w-ZnO:Sr with Sr at 16.7% of cation sites, stress-free, one quasi-random Zn40Sr8O48 cell / r²SCAN+rVV10 / mean qB(Zn) 1.27 e / mean qB(Sr) 1.55 e / mean qB(O) -1.31 e
wurtzite Zn₀.₆₇Mg₀.₃₃O with hafnium substituted on 2.08% of cation sites and a compensating cation-vacancy concentration of 2.08% of cation sites, stress-free, one quasi-random Zn30Mg16HfO48 cell / r²SCAN+rVV10 / mean qB(Zn) 1.28 e / mean qB(Mg) 1.74 e / mean qB(Hf) 2.61 e / mean qB(O) -1.43 e
w-Zn₀.₆₇Mg₀.₃₃O with Li at 8.33% of the metal sites and charge-balancing vacancies at 4.17% of the O sites, stress-free, one quasi-random Zn28Mg16Li4O46 cell / r²SCAN+rVV10 / mean qB(Zn) 1.27 e / mean qB(Mg) 1.73 e / mean qB(Li) 0.89 e / mean qB(O) -1.45 e
cubic zinc-blende Zn₀.₆₇Mg₀.₃₃O with 8.33% of the cations substituted by Be, stress-free, one quasi-random Zn28Mg16Be4O48 cell / r²SCAN+rVV10 / mean qB(Zn) 1.26 e / mean qB(Mg) 1.73 e / mean qB(Be) 1.76 e / mean qB(O) -1.46 e